DFT results

formula	space group	method	remark	result	measured
LuTaN<sub>2</sub>	P6<sub>3</sub>/mmc	HSE06	-	G<sub>Hill</sub> 202.0 GPa; modulus of elasticity (Hill average) 488.1 GPa; C11 541.9 GPa; C12 150.2 GPa; C13 137.9 GPa; C33 573.3 GPa	-
SrTiV2O8	P-3m1	PET-MAD-S 1.6 (machine-learned potential)	-	G<sub>Hill</sub> 33.58 GPa; modulus of elasticity (Hill average) 87.95 GPa; C11 152.5 GPa; C12 76.23 GPa; C13 39.79 GPa; C33 103.2 GPa	-
Ba2SrNP	P4/mmm	optPBE-vdW	-	G<sub>Hill</sub> 29.90 GPa; modulus of elasticity (Hill average) 73.00 GPa; C11 89.52 GPa; C12 19.37 GPa; C13 18.19 GPa; C33 102.1 GPa	-
CaCdAl8O14	C2	MACE-MPA-0 (machine-learned potential)	-	G<sub>Hill</sub> 45.72 GPa; modulus of elasticity (Hill average) 121.0 GPa; highest Gamma-point phonon wavenumber of the calculated cell 880.0 1/cm; Voigt-Reuss-Hill Poisson ratio ν<sub>VRH</sub> 0.324; aggregate compressional wave velocity V<sub>P</sub> 7.373 km/s; transverse sound velocity v<sub>t</sub> of the polycrystalline aggregate 3.765 km/s	-
Mg4Al	Immm	EAM (force field)	-	G<sub>Hill</sub> 14.23 GPa; modulus of elasticity (Hill average) 38.22 GPa; Voigt-Reuss-Hill Poisson ratio ν<sub>VRH</sub> 0.343; aggregate compressional wave velocity V<sub>P</sub> 5.575 km/s; transverse sound velocity v<sub>t</sub> of the polycrystalline aggregate 2.725 km/s; Debye temperature from elastic constants 327.6 K	-
CdZn<sub>2</sub>S<sub>2</sub>Te	P3m1	LDA	-	G<sub>Hill</sub> 25.32 GPa; modulus of elasticity (Hill average) 67.26 GPa; C11 103.9 GPa; C12 46.26 GPa; C13 42.52 GPa	-
ZrW2N3	Cm	SevenNet-0 (machine-learned potential)	doubtful: it relaxed to a cell whose proportions differ from the given one's by over 8%	G<sub>Hill</sub> 64.88 GPa; modulus of elasticity (Hill average) 175.4 GPa; Voigt-Reuss-Hill Poisson ratio ν<sub>VRH</sub> 0.351; aggregate compressional wave velocity V<sub>P</sub> 4.800 km/s; transverse sound velocity v<sub>t</sub> of the polycrystalline aggregate 2.298 km/s; Debye temperature from elastic constants 343.0 K	-
wolframite-type scandium tantalate	-	r2SCAN	-	G<sub>Hill</sub> 79.80 GPa; modulus of elasticity (Hill average) 210.1 GPa; Voigt-Reuss-Hill Poisson ratio ν<sub>VRH</sub> 0.316; aggregate compressional wave velocity V<sub>P</sub> 6.588 km/s; transverse sound velocity v<sub>t</sub> of the polycrystalline aggregate 3.415 km/s; Debye temperature from elastic constants 500.9 K	-
BeZn3SeTeS2	Pmm2, orthorhombic	HSE06	-	G<sub>Hill</sub> 34.31 GPa; modulus of elasticity (Hill average) 87.66 GPa; highest Gamma-point phonon wavenumber of the calculated cell 505.0 1/cm; enthalpy of mixing ΔH<sub>mix</sub> from the Pmm2 end members BeZn<sub>3</sub>SeTe<sub>3</sub> and BeZn<sub>3</sub>SeS<sub>3</sub> 37.67 meV atom⁻¹; Voigt-Reuss-Hill Poisson ratio ν<sub>VRH</sub> 0.278; aggregate compressional wave velocity V<sub>P</sub> 4.886 km/s	-
Ca<sub>2</sub>PdSn	P4/mmm	PBEsol	-	G<sub>Hill</sub> 25.15 GPa; modulus of elasticity (Hill average) 64.59 GPa; C11 74.97 GPa; C12 31.58 GPa; C13 39.18 GPa; C33 79.99 GPa	-
ordered Al<sub>0.5</sub>Ga<sub>1.5</sub>O<sub>3</sub>	Cm	PET-OMAD-S (machine-learned potential)	-	G<sub>Hill</sub> 82.28 GPa; modulus of elasticity (Hill average) 212.5 GPa; highest Gamma-point phonon wavenumber of the calculated cell 749.5 1/cm; enthalpy of mixing ΔH<sub>mix</sub> from the C2/m end members Ga<sub>2</sub>O<sub>3</sub> and Al<sub>2</sub>O<sub>3</sub> 16.32 meV atom⁻¹; Voigt-Reuss-Hill Poisson ratio ν<sub>VRH</sub> 0.291; aggregate compressional wave velocity V<sub>P</sub> 7.236 km/s	-
AgIn<sub>5</sub>S<sub>4</sub>Se<sub>4</sub>	P-42m	PET-OMat-S (machine-learned potential)	-	G<sub>Hill</sub> 13.46 GPa; modulus of elasticity (Hill average) 34.42 GPa; C11 38.95 GPa; C12 24.48 GPa; C13 18.36 GPa; C33 34.61 GPa	-
ScAlO3	Pmc21	PET-OMat-S (machine-learned potential)	-	G<sub>Hill</sub> 84.13 GPa; modulus of elasticity (Hill average) 219.5 GPa; Voigt-Reuss-Hill Poisson ratio ν<sub>VRH</sub> 0.304; aggregate compressional wave velocity V<sub>P</sub> 8.811 km/s; transverse sound velocity v<sub>t</sub> of the polycrystalline aggregate 4.674 km/s; Debye temperature from elastic constants 713.8 K	ScAlO3 (perovskite, Pnma): shear modulus 140 GPa (isotropic aggregate value), longitudinal speed of sound 10.08 km/s (isotropic aggregate), transverse speed of sound 5.72 km/s (isotropic aggregate)
V<sub>5</sub>Si	R-3m	SevenNet-0 (machine-learned potential)	-	G<sub>Hill</sub> 43.97 GPa; modulus of elasticity (Hill average) 121.3 GPa; Voigt-Reuss-Hill Poisson ratio ν<sub>VRH</sub> 0.379; aggregate compressional wave velocity V<sub>P</sub> 6.205 km/s; transverse sound velocity v<sub>t</sub> of the polycrystalline aggregate 2.736 km/s; Debye temperature from elastic constants 387.9 K	-
Rb<sub>2</sub>KInI<sub>3</sub>Br	Pm	PBEsol	-	G<sub>Hill</sub> 5.87 GPa; modulus of elasticity (Hill average) 15.36 GPa; highest Gamma-point phonon wavenumber of the calculated cell 116.7 1/cm; enthalpy of mixing ΔH<sub>mix</sub> from the P2/m end members Rb<sub>2</sub>KInBr<sub>4</sub> and Rb<sub>2</sub>KInI<sub>4</sub> 3.036 meV atom⁻¹; Voigt-Reuss-Hill Poisson ratio ν<sub>VRH</sub> 0.308; aggregate compressional wave velocity V<sub>P</sub> 2.362 km/s	-
HfWO4	I41md	MACE-MPA-0 (machine-learned potential)	-	G<sub>Hill</sub> 73.53 GPa; modulus of elasticity (Hill average) 197.2 GPa; C11 355.2 GPa; C12 64.60 GPa; C13 169.9 GPa; C33 372.4 GPa	-
ordered Rb<sub>0.5</sub>Cs<sub>0.5</sub>ZnAs	P-3m1	SevenNet-l3i5 (machine-learned potential)	-	G<sub>Hill</sub> 14.82 GPa; modulus of elasticity (Hill average) 36.48 GPa; C11 68.09 GPa; C12 22.09 GPa; C13 6.79 GPa; C33 25.30 GPa	-
ordered Zr<sub>2</sub>Ni<sub>2</sub>Al<sub>0.5</sub>Ga<sub>0.5</sub>Sb	I-4	PET-OMat-S (machine-learned potential)	-	G<sub>Hill</sub> 71.62 GPa; modulus of elasticity (Hill average) 179.6 GPa; highest Gamma-point phonon wavenumber of the calculated cell 308.3 1/cm; enthalpy of mixing ΔH<sub>mix</sub> from the I-42d end members Zr<sub>2</sub>Ni<sub>2</sub>GaSb and Zr<sub>2</sub>Ni<sub>2</sub>AlSb 0.282 meV atom⁻¹; Voigt-Reuss-Hill Poisson ratio ν<sub>VRH</sub> 0.254; aggregate compressional wave velocity V<sub>P</sub> 5.529 km/s	-
Ba<sub>2</sub>Au	Fm-3m	SevenNet-0 (machine-learned potential)	-	G<sub>Hill</sub> 4.54 GPa; modulus of elasticity (Hill average) 12.39 GPa; C11 31.53 GPa; C12 7.17 GPa; C44 2.00 GPa; Voigt-Reuss-Hill Poisson ratio ν<sub>VRH</sub> 0.365	-
YZrSnC	P-6m2	PET-OMAD-S (machine-learned potential)	-	G<sub>Hill</sub> 60.85 GPa; modulus of elasticity (Hill average) 152.3 GPa; C11 177.8 GPa; C12 67.25 GPa; C13 57.00 GPa; C33 199.6 GPa	-
ordered Mo<sub>0.5</sub>W<sub>1.5</sub>Ta	P-3m1	EAM (force field)	-	G<sub>Hill</sub> 115.7 GPa; modulus of elasticity (Hill average) 301.5 GPa; C11 415.1 GPa; C12 178.1 GPa; C13 171.7 GPa; C33 422.8 GPa	-
CaPdP2O6	R3	MACE-MPA-0 (machine-learned potential)	doubtful: the cell is unstable against strain in DFT	G<sub>Hill</sub> 8.43 GPa; modulus of elasticity (Hill average) 22.33 GPa; C11 66.94 GPa; C12 26.23 GPa; C13 6.04 GPa; C33 20.59 GPa	-
Mg2SnGeS6	R3	SevenNet-l3i5 (machine-learned potential)	-	G<sub>Hill</sub> 24.79 GPa; modulus of elasticity (Hill average) 66.20 GPa; C11 113.7 GPa; C12 59.64 GPa; C13 40.06 GPa; C33 101.3 GPa	-
SrPbSO6	P312	LDA	-	G<sub>Hill</sub> 45.26 GPa; modulus of elasticity (Hill average) 119.3 GPa; C11 231.5 GPa; C12 136.7 GPa; C13 57.93 GPa	-